{"formula": "AlHMe2 adsorbed on bare Si(100), with buckled dimers (p(2×2))", "case": "coverage 0.85 per nm², reacted: split into AlCH4 (on Si) and CH3 (on Si), 1 Al-C bond opened", "xc": "RPBE-D3//r2SCAN+rVV10", "remark": "the same calculation in r2SCAN+rVV10 missed its lab check; counts from the monomer, though the vapour can be largely dimers; other products may be lower", "ΔE_ads, reactive, from the gas phase (exothermic < 0) [eV]": -2.52}
{"formula": "RhH(PF3)4(a) → RhH(PF3)3(a) + PF3(a) on phosphorus-precovered rhodium (111) at 5.1 P nm⁻²", "case": "1.57 nm² cell", "xc": "r2SCAN+rVV10//rev-vdW-DF2", "remark": "this method puts whole depositions too far uphill; the surface itself rearranges; the slab's lower magnetic state isn't used", "Δ_rE for separately adsorbed species [eV]": -2.01}
{"formula": "amorphous In-Ga-Zn-O (In:Ga:Zn = 2:1:2)", "case": "Ga atom (bonded to 4 O at 1.82 to 1.87 Å), defect-free, quenched sample 2", "xc": "HSE06 on r2SCAN geometries", "remark": "such values missed their lab check; a learned potential made the glass", "C_Q (e²qQ/h) of ⁷¹Ga [MHz]": 10.4}
{"formula": "gas-phase dissociation CuCl(PMe3) → Cu(PMe3) + Cl", "xc": "r2SCAN-D4//ωB97X-D3(BJ)", "remark": "not checked against measurements", "D_0 [eV]": 5.20}
{"formula": "gaseous LaH2(OH)", "case": "name: dihydrido(hydroxo)lanthanum", "xc": "binary-encounter-Bethe (BEB) theory on Hartree-Fock orbitals with an ωB97M-V threshold", "remark": "not checked against measurements; Hartree-Fock's electronic state may differ from DFT's", "70 eV total electron ionisation (EI) cross-section [Å²]": 8.74, "100 eV total electron ionisation (EI) cross-section [Å²]": 8.29, "200 eV total electron ionisation (EI) cross-section [Å²]": 6.41, "500 eV total electron ionisation (EI) cross-section [Å²]": 3.71, "1000 eV total electron ionisation (EI) cross-section [Å²]": 2.24}
{"formula": "gaseous VO⁻", "case": "triplet, anion of: vanadium monoxide", "xc": "ωB97X-D3(BJ)", "zero-point vibrational energy [eV]": 0.063, "vibrational frequency (harmonic) [cm^-1]": 1020}
{"formula": "rock-salt MgO with 1 Be for Mg in 16 formula units", "case": "(111) film at 0% biaxial strain, space group R3m", "xc": "PBEsol", "remark": "not checked against measurements", "lowest Γ-point optical phonon frequency (32-atom cell, no LO-TO splitting) [cm^-1]": 193, "ω_max(Γ) (optical modes, 32-atom cell, no LO-TO splitting) [cm^-1]": 686}
{"formula": "low-density amorphous InGaZnO4 (4.75 g/cm³)", "case": "Zn atom (bonded to 3 O; to 4 O without the defect; 3.85 Å from the defect) at an O vacancy (charge 0; the missing O was bonded to 1 In and 3 Zn; nearest metals Zn at 1.6 Å, In at 1.6 Å, Zn at 2.3 Å, Zn at 3.0 Å and Zn at 3.1 Å)", "xc": "r²SCAN", "remark": "not checked against measurements; a learned potential made the glass; includes a lasting rearrangement of the glass; with the core hole its sign may differ", "initial-state zinc 1s core-electron binding energy minus its mean value in the film without defects [eV]": 0.04, "initial-state Zn 1s core-level binding energy shift relative to the same atom in the defect-free structure [eV]": 0.18}
{"formula": "the aqueous conversion of [Co(C6H5O)(H2O)5]⁺ (octahedral, quartet, ligand bound by 1 phenolic O) to [Co(C6H5O)(H2O)4]⁺ (trigonal bipyramidal, quartet, ligand bound by 1 phenolic O)", "case": "balanced by liquid water; ligand, in any protonation state: phenolate", "xc": "LC-ωPBE-D3(BJ)/SMD//B3LYP-D4 with no outer waters", "remark": "not checked against measurements", "standard Gibbs free energy change at 25 °C [kJ/mol]": 5.8}
{"formula": "bixbyite In2O3", "case": "Mo interstitial", "xc": "r²SCAN", "remark": "this charge state isn't settled", "Bader charge on Mo for defect charge state q = +6 [e]": 2.76, "Bader charge on Mo for defect charge state q = +5 [e]": 2.47, "Bader charge on Mo for defect charge state q = +4 [e]": 2.15, "Bader charge on Mo for defect charge state q = +3 [e]": 1.79}
{"formula": "the aqueous equilibrium [Cu(C2H7O7P2)(H2O)4]⁺ ⇌ [Cu(C2H6O7P2)(H2O)3] + H2O + H⁺", "case": "ligand, in any protonation state: 1-hydroxyethane-1,1-diphosphonate", "xc": "ωB97M-V/SMD//B3LYP-D4 with 12 explicit outer waters", "remark": "this method missed its lab check; the method's mean absolute error on like measurements is 1.6 log units; a structure keeps a stray imaginary mode", "acid dissociation constant (pKa) at 25 °C": -1.8, "Δ_rG° at 25 °C [kJ/mol]": -10.5}
{"formula": "free pair of neutral helium and arsenic atoms", "case": "lowest electronic state found, classical scattering by the repulsive part of the potential, by centre-of-mass energy", "xc": "scalar-relativistic ωB97M-V", "remark": "not checked against measurements", "cross section for momentum transfer at an energy of 100 eV [Å²]": 1.37, "cross section for momentum transfer at an energy of 300 eV [Å²]": 0.660, "cross section for momentum transfer at an energy of 1000 eV [Å²]": 0.247, "cross section for momentum transfer at an energy of 3000 eV [Å²]": 0.0892}
{"formula": "anatase TiO2 (112) (bulk I41/amd, free-standing slab, 6 cation layers)", "case": "bare", "xc": "PBEsol on r2SCAN+rVV10 geometries", "remark": "not checked against measurements; these methods wrongly put other TiO2 phases below rutile", "total energy minus that of the bulk rutile (P42/mnm) phase [meV per cation]": 202.7, "excess energy of the underlying bulk polymorph over bulk rutile (P42/mnm) [meV per cation]": -63.4}
{"formula": "amorphous fluorinated silicon oxide (SiOF) with 7 at.% fluorine (simulation cell Si36F8O68)", "case": "reaction Si-O + HF → Si-F + H-O of one molecule with one Si-O bond, at one 1.62 Å bond picked for a low transition state, with the attacked Si bonded to 1 F and 3 O, and the leaving O to 2 Si at an angle of 122° to the bond, in the product", "xc": "r2SCAN+rVV10", "remark": "the glass is a bond-switching model; the attacked bond doesn't fully break", "distance between the attacked Si and the leaving O [Å]": 2.08, "distance between the attacked Si and the F of the molecule [Å]": 1.61, "F(molecule)–H(transferred) distance [Å]": 2.27, "distance between the leaving O and the transferred H [Å]": 0.97}
{"formula": "a-In-Ga-O (cation ratio In:Ga = 1:1)", "case": "O atom (bonded to 1 In and 2 Ga; 1.72 Å from the defect) at an O vacancy (charge +2; the missing O was bonded to 1 In and 2 Ga; nearest metals Ga at 1.9 Å, In at 2.5 Å, Ga at 2.7 Å, In at 3.4 Å and Ga at 3.5 Å)", "xc": "LAK on r2SCAN geometries", "remark": "such values missed their lab check; a learned potential made the glass; includes a lasting rearrangement of the glass", "electric quadrupole coupling constant C_Q of the O-17 nucleus [MHz]": 4.95}
{"formula": "6R-CaGe2", "case": "r2SCAN structure", "xc": "PBEsol", "average carrier speed at the Fermi level [×10⁵ m/s]": 4.89}
{"formula": "amorphous In-Ga-Zn-O (In:Ga:Zn = 1:1:4)", "case": "O atom (bonded to 1 In and 3 Zn; 3.13 Å from the defect) at an O vacancy holding one H (charge -1; as H on metal; the missing O was bonded to 1 In and 3 Zn; nearest metals Ga at 1.5 Å, In at 1.8 Å, Zn at 2.5 Å, Zn at 2.6 Å and Zn at 3.3 Å)", "xc": "HSE06 on r2SCAN geometries", "remark": "such values missed their lab check; a learned potential made the glass; metals trap two of the electrons, and in HSE06 such forms are almost never as stable as charge +1", "electric quadrupole coupling constant C_Q of the O-17 nucleus [MHz]": 2.79}
{"formula": "cubic InAs", "sg": "F-43m, no. 216", "case": "Zn-on-In substitution", "xc": "HSE06", "d_NN(Zn–As) at q = -1 [Å]": 2.48, "displacement of Zn from the lattice site in charge state -1 [Å]": 0.03}
{"formula": "Co native oxide surface model: wurtzite CoO(0001), 5.7 OH/nm², all bridging", "case": "reaction O-H* + hexyne → O-(hexyne·H)* (hexyne = 3-hexyne), 1.40 nm² cell, gas at 10 Pa", "xc": "transition-state theory on optB88-vdW//r2SCAN+rVV10", "remark": "r2SCAN+rVV10 missed its lab check on sticking probabilities; a lower path may exist; this method nearly closes the oxide's gap", "log₁₀ of the net reaction rate per surface site (s⁻¹) at 150 °C, side reactions ignored": 1.8, "log₁₀ of the net reaction rate per surface site (s⁻¹) at 250 °C, side reactions ignored": 1.2, "log₁₀ of the net reaction rate per surface site (s⁻¹) at 350 °C, side reactions ignored": 0.4, "log₁₀ of the net reaction rate per surface site (s⁻¹) at 450 °C, side reactions ignored": -1.5}
{"formula": "aqueous reaction in which HF breaks the Sn-O bond of the Sn(CH3)(OH)2-OSn(OH)2CH3 cluster (a model for a tin-oxo metal oxide resist)", "case": "3 further explicit waters, etchant at 1 mol/L, a path on which the metal first binds the new group", "xc": "ωB97M-V/SMD//B3LYP-D4", "remark": "this method missed its lab check; includes the metal's uptake of water; the metal may hold too few waters; forms with a further bridge, which can be much lower, were left out", "electronic energy of the third intermediate relative to the separated reactants (with the bond whole and a new group other than water on the metal) [kJ/mol]": -85.9, "electronic energy of the exit-channel complex relative to the separated-reactant asymptote [kJ/mol]": -97.5}
{"formula": "free pair of neutral krypton and rhenium atoms", "case": "lowest electronic state found, spin-unrestricted", "xc": "scalar-relativistic r2SCAN", "number of spin-up minus spin-down electrons with the atoms 0.8 Å apart": 1, "number of spin-up minus spin-down electrons with the atoms 0.9 Å apart": 1, "number of spin-up minus spin-down electrons with the atoms 1 Å apart": 3, "number of spin-up minus spin-down electrons with the atoms 1.1 Å apart": 1, "number of spin-up minus spin-down electrons with the atoms 1.2 Å apart": 1, "number of spin-up minus spin-down electrons with the atoms 1.3 Å apart": 1}
{"formula": "electron-attachment-induced cleavage of vapor-phase AsFBr2 into neutral AsBr2 and the atomic fluorine anion", "xc": "ωB97M-V//ωB97X-D3(BJ)", "remark": "not checked against measurements", "0 K thermochemical threshold energy [eV]": 1.08}
{"formula": "amorphous In-Ga-Zn oxide (In:Ga:Zn = 1:1:2)", "case": "O atom (bonded to 3 In and 1 Zn at 1.97 to 2.30 Å), defect-free, quenched sample 2", "xc": "LAK on r2SCAN geometries", "remark": "such values missed their lab check; a learned potential made the glass", "electric quadrupole coupling constant C_Q of the O-17 nucleus [MHz]": 2.67}
{"formula": "electron-impact cracking of MoCl4I gas to MoCl3I⁺ + Cl + 2e⁻", "xc": "r2SCAN-D4//ωB97X-D3(BJ)", "remark": "not checked against measurements", "0 K thermochemical threshold energy [eV]": 10.43}
{"formula": "the gas-phase dissociative ionization e⁻ + CH2OMe → OCH3⁺ (rearranged) + CH2 + 2 e⁻", "case": "parent molecule: methoxymethyl radical", "xc": "r2SCAN-D4//ωB97X-D3(BJ)", "remark": "not checked against measurements", "0 K thermochemical threshold energy [eV]": 11.34}
{"formula": "m-HfO2(-111) fluorinated to 18.3 F per nm²", "case": "reaction Hf* + 4 F* + 4 Hhfac(g) → Hf vacancy + Hf(hfac)4(g) + 4 HF(g) at a top Hf atom (originally bonded to already come out onto the surface, 6.3 Å from its site, and has 6 F), in a rebuilt form of the surface, 1.31 nm² cell", "xc": "RPBE//r2SCAN+rVV10", "remark": "r2SCAN+rVV10 missed its lab check on which materials etch; the surface has many rebuilt forms, and lower ones may exist; the surface is metastable, as it has a lower form", "ΔE_rxn per atom removed (overall reaction) [eV]": 2.35}
{"formula": "gas-phase ligand exchange ScCp3 + AlH3 → ScHCp2 + AlH2Cp", "xc": "collision-limit rate theory on r2SCAN-D4//ωB97X-D3(BJ)", "remark": "not checked against measurements; no saddle was found, and the real rate may be far lower; the pair may be trapped as a complex", "upper bound on log10(k_∞/cm³ molecule⁻¹ s⁻¹) at 100 °C": -10.3, "upper bound on log10(k_∞/cm³ molecule⁻¹ s⁻¹) at 200 °C": -9.7, "upper bound on log10(k_∞/cm³ molecule⁻¹ s⁻¹) at 300 °C": -9.4, "upper bound on log10(k_∞/cm³ molecule⁻¹ s⁻¹) at 400 °C": -9.3}
{"formula": "gas-phase dissociation SiH3(NEtMe) → SiH2(NEtMe) + H", "xc": "r2SCAN-D4//ωB97X-D3(BJ)", "remark": "not checked against measurements", "D_0 [eV]": 3.56}
{"formula": "amorphous SiO2 with 2.1 OSiMe3 and 2.1 OH per nm²", "case": "band of the bend of OH bonded to Si (mixed with the motion of the slab's own bonds; Si-O stretch of OH bonded to Si; one mode per cell), 1.5 nm² cell", "xc": "rev-vdW-DF2", "remark": "not checked against measurements; one small patch, and a learned potential made the glass", "IR intensity per cell from the dynamic dipole normal to the surface [km/mol]": 0.0}
{"formula": "a regular In-O bond near the interface of amorphous SiO2 on amorphous InGaZnO4 (model 2)", "case": "0.4 Å into the amorphous SiO2 from interface 1, total charge 0, reaction: among the atoms of In-O + HCl, a step that breaks In-O, In-O and In-O and forms In-O, In-O, In-Cl and Zn-O", "xc": "RPBE", "remark": "one path at one site in one model; a more direct path may be much lower; an end point may not be fully relaxed; may include a change elsewhere in the stack; not checked against measurements", "E_a (forward) [eV]": 0.50, "reverse reaction barrier [eV]": 0.64}
{"formula": "gas-phase dissociative ionization e⁻ + SiCl3(dmp) → SiCl3⁺ + dmp + 2 e⁻", "case": "dmp: 3-dimethylaminopropyl", "xc": "B2GP-PLYP-D3(BJ)//ωB97X-D3(BJ)", "remark": "not checked against measurements", "0 K thermochemical threshold energy [eV]": 11.74}
{"formula": "iPrOH adsorbed on Si0.5Ge0.5(100)-(2×1), with one H on each dimer atom", "case": "coverage 0.82 per nm², intact", "xc": "HSE06-D3//r2SCAN+rVV10", "remark": "not checked against measurements; one random arrangement of the alloy", "E_slab+ads − E_slab − E_ads,free [eV]": -0.39}